Simulation summary

formula, case, functional, Bader charge of the reacting Si atom at the transition state [e], Bader charge of the reacting H atom at the transition state [e]
low-cristobalite SiO2(101) with 4.9 single silanol groups per square nanometre, "reaction O-SiHMe2* + O3 → O-SiMe2(OOOH)* (oxidant's insertion; following O-H* + SiH2Me2 → O-SiHMe2* + H2; the grafted Si is bonded to one O of the surface), periodic surface cell, 1.63 nm²", r²SCAN+rVV10, 2.95, -0.41